Calculated properties

crystal & symmetry & system & functional & result \\
\hline
CdAl2O4 & Imma & on the lattice of CdFe2O4 & PET-OMat-S (machine-learned potential) & VRH shear modulus G 55.85 GPa; Young's modulus (Voigt–Reuss–Hill average) 141.0 GPa; Voigt-Reuss-Hill Poisson ratio ν_VRH 0.263; polycrystalline P-wave velocity 6.247 km s⁻¹; vt (polycrystal) 3.545 km s⁻¹; elastic Debye temperature θD 508.4 K \\
orthorhombic Cd3HgS3Se & #38 & - & PET-OMat-S (machine-learned potential) & VRH shear modulus G 16.12 GPa; Young's modulus (Voigt–Reuss–Hill average) 43.62 GPa; Voigt-Reuss-Hill Poisson ratio ν_VRH 0.353; polycrystalline P-wave velocity 3.618 km s⁻¹; vt (polycrystal) 1.723 km s⁻¹; elastic Debye temperature θD 191.7 K \\
trigonal Cd5ZnSe4Te2 & #156 & - & SOGGA & VRH shear modulus G 13.96 GPa; Young's modulus (Voigt–Reuss–Hill average) 38.28 GPa; elastic stiffness constant C11 67.04 GPa; elastic stiffness constant C12 41.12 GPa; elastic stiffness constant C13 36.56 GPa; elastic stiffness constant C33 84.50 GPa \\
monoclinic Ba2SbGeAs & #11 & - & PET-OMat-S (machine-learned potential) & VRH shear modulus G 11.15 GPa; Young's modulus (Voigt–Reuss–Hill average) 29.13 GPa; Voigt-Reuss-Hill Poisson ratio ν_VRH 0.306; polycrystalline P-wave velocity 2.793 km s⁻¹; vt (polycrystal) 1.477 km s⁻¹; elastic Debye temperature θD 149.8 K \\